Calculated properties

Cr2IrAu5 (space group I4/mmm)
functional: LDA
D(E) averaged from about 0.2 eV below to about 0.2 eV above E$_F$: 0.669 states/eV per atom
near-E$_F$ spin polarization: 72.12 %
largest local magnetic moment (spin contribution): 3.513 μB

Zr3C (space group Immm), on the lattice of Ti3C
functional: SCAN+rVV10
D(E) averaged from about 0.2 eV below to about 0.2 eV above E$_F$: 0.780 states/eV per atom
mean magnitude of the group velocity on the Fermi surface: 3.770 10⁵ m/s

MoSi2-type Au$_2$Al, under uniaxial strain of +1.6% in the [110] direction
functional: PBEsol
D(E) averaged from about 0.2 eV below to about 0.2 eV above E$_F$: 0.244 states/eV per atom
mean magnitude of the group velocity on the Fermi surface: 11.43 10⁵ m/s
E(ε) − E(0): 1.489 meV/atom
σ$_{uniaxial}$ (tensile > 0): 1.665 GPa

tetragonal WRuIr$_2$ (space group I$\bar{4}$m2)
functional: PBEsol+SOC
D(E) averaged from about 0.2 eV below to about 0.2 eV above E$_F$: 0.749 states/eV per atom

TiPtS2Se2 (space group P-3m1)
functional: r2SCAN+D3(BJ)
D(E) averaged from about 0.2 eV below to about 0.2 eV above E$_F$: 0.250 states/eV per atom

tetragonal BaAg$_2$Si$_2$ (space group I4/mmm), -1% equibiaxial strain in (110)
functional: optB88-vdW
D(E) averaged from about 0.2 eV below to about 0.2 eV above E$_F$: 0.378 states/eV per atom
E(ε) − E(0): 1.698 meV/atom
⟨σ$_∥$⟩ (tension positive): -1.212 GPa

hexagonal WN (tungsten mononitride) (space group P$\bar{6}$2m), constrained to the TaN lattice
functional: LDA
D(E) averaged from about 0.2 eV below to about 0.2 eV above E$_F$: 0.971 states/eV per atom

monoclinic YCuIn (space group C2/m)
functional: HSE06
D(E) averaged from about 0.2 eV below to about 0.2 eV above E$_F$: 0.422 states/eV per atom

trigonal MgLaNi$_2$Sb$_2$ (space group P$\bar{3}$m1)
functional: LDA
D(E) averaged from about 0.2 eV below to about 0.2 eV above E$_F$: 0.502 states/eV per atom

Ta5W (space group P4/mmm)
functional: LDA
D(E) averaged from about 0.2 eV below to about 0.2 eV above E$_F$: 1.069 states/eV per atom

SnPbGe3Si3 (space group Pm)
functional: OFR2
D(E) averaged from about 0.2 eV below to about 0.2 eV above E$_F$: 0.045 states/eV per atom

cubic W$_6$GeSi (space group Pm$\bar{3}$)
functional: HSE06
D(E) averaged from about 0.2 eV below to about 0.2 eV above E$_F$: 0.329 states/eV per atom

hexagonal VSTe (space group P$\bar{6}$m2)
functional: HSE06+D3(BJ)
D(E) averaged from about 0.2 eV below to about 0.2 eV above E$_F$: 0.206 states/eV per atom
near-E$_F$ spin polarization: -30.11 %
largest local magnetic moment (spin contribution): 1.393 μB

monoclinic Cu$_2$Au$_2$Ag (space group C2/c), +1.5% biaxial strain in (001), no Poisson relaxation
functional: HSE06
D(E) averaged from about 0.2 eV below to about 0.2 eV above E$_F$: 0.233 states/eV per atom
E(ε) − E(0): 5.647 meV/atom
⟨σ$_∥$⟩ (tension positive): 3.677 GPa

trigonal BaCaZn$_2$Sn$_2$ (space group P$\bar{3}$m1)
functional: vdW-DF3-opt2
D(E) averaged from about 0.2 eV below to about 0.2 eV above E$_F$: 0.204 states/eV per atom

Nb2H (space group C222)
functional: PBEsol
D(E) averaged from about 0.2 eV below to about 0.2 eV above E$_F$: 0.599 states/eV per atom
mean magnitude of the group velocity on the Fermi surface: 4.940 10⁵ m/s
isotropic shear modulus μ (Hill approximation): 39.48 GPa
E$_{VRH}$: 110.7 GPa
isotropically averaged Drude plasma energy: 6.184 eV
direction-averaged ρλ: 7.979 10⁻¹⁶ Ω m²

trigonal Ir$_2$Ni (space group P$\bar{3}$m1), uniaxial [11$\bar{2}$0] strain of +2%, laterally clamped
functional: r²SCAN
D(E) averaged from about 0.2 eV below to about 0.2 eV above E$_F$: 1.097 states/eV per atom
mean magnitude of the group velocity on the Fermi surface: 4.400 10⁵ m/s
near-E$_F$ spin polarization: -22.27 %
largest local magnetic moment (spin contribution): 0.595 μB
E(ε) − E(0): 9.308 meV/atom
σ$_{uniaxial}$ (tensile > 0): 10.83 GPa

rhombohedral Zr$_2$C (dizirconium carbide) (space group R$\bar{3}$m)
functional: mBEEF
D(E) averaged from about 0.2 eV below to about 0.2 eV above E$_F$: 0.528 states/eV per atom
mean magnitude of the group velocity on the Fermi surface: 3.989 10⁵ m/s

rhombohedral Zr$_2$Cu$_3$In$_2$ (space group R$\bar{3}$m), constrained to the Zr$_2$Ir$_3$In$_2$ lattice
functional: LDA
D(E) averaged from about 0.2 eV below to about 0.2 eV above E$_F$: 0.679 states/eV per atom

Bi2Te3-type indium(III) telluride, under uniaxial strain of +1.5% in the [11$\bar{2}$0] direction
functional: HSE06+D3(BJ)
D(E) averaged from about 0.2 eV below to about 0.2 eV above E$_F$: 0.164 states/eV per atom
E(ε) − E(0): 1.404 meV/atom
σ$_{uniaxial}$ (tensile > 0): 1.004 GPa

trigonal NbTiPtSe$_6$ (space group P3m1)
functional: LDA
D(E) averaged from about 0.2 eV below to about 0.2 eV above E$_F$: 0.398 states/eV per atom

orthorhombic IrPt$_2$Cu (space group Pmmm)
functional: rev-vdW-DF2+SOC
D(E) averaged from about 0.2 eV below to about 0.2 eV above E$_F$: 1.046 states/eV per atom

tetragonal Mg$_3$Cu$_2$Sn (space group P4/mmm)
functional: WC
D(E) averaged from about 0.2 eV below to about 0.2 eV above E$_F$: 0.321 states/eV per atom

orthorhombic Sc$_4$PAs$_3$ (space group Cmmm)
functional: optB88-vdW
D(E) averaged from about 0.2 eV below to about 0.2 eV above E$_F$: 0.130 states/eV per atom

cubic ScLiZnAl (space group F$\bar{4}$3m)
functional: PBEsol+SOC
D(E) averaged from about 0.2 eV below to about 0.2 eV above E$_F$: 0.380 states/eV per atom
mean magnitude of the group velocity on the Fermi surface: 5.745 10⁵ m/s
isotropic shear modulus μ (Hill approximation): 49.81 GPa
E$_{VRH}$: 122.0 GPa
elastic modulus C$_{11}$: 116.2 GPa
elastic modulus C$_{12}$: 52.53 GPa

SrYB2O6 (space group R-3, No. 148)
functional: rMS-RPBEl
remark: doubtful: the average over energy may be far from the value at the Fermi level itself, and can even change the other way
D(E) averaged from about 0.2 eV below to about 0.2 eV above E$_F$: 0.828 states/eV per atom

tetragonal CuInSn (space group P4$_2$/mmc), constrained to the AuInSn lattice
functional: HSE06
D(E) averaged from about 0.2 eV below to about 0.2 eV above E$_F$: 0.413 states/eV per atom

cubic tetranickel nitride
functional: r2SCAN+SOC
D(E) averaged from about 0.2 eV below to about 0.2 eV above E$_F$: 1.411 states/eV per atom
largest local magnetic moment (spin contribution): 0.804 μB
max. abs. orbital moment on a single atom: 0.095 μB

CuTi2As3 (space group P-4m2), on the lattice of CuHf2As3
functional: N12
D(E) averaged from about 0.2 eV below to about 0.2 eV above E$_F$: 0.601 states/eV per atom

VPdNi2Ge2 (space group P4mm), at 5 GPa
functional: HISS
D(E) averaged from about 0.2 eV below to about 0.2 eV above E$_F$: 0.407 states/eV per atom

trigonal Mg$_3$AgCu$_2$ (space group P$\bar{3}$m1)
functional: HSE06
D(E) averaged from about 0.2 eV below to about 0.2 eV above E$_F$: 0.258 states/eV per atom

trigonal HfPtSSe$_3$ (space group P3m1), at 6 GPa
functional: r2SCAN+SOC
D(E) averaged from about 0.2 eV below to about 0.2 eV above E$_F$: 0.127 states/eV per atom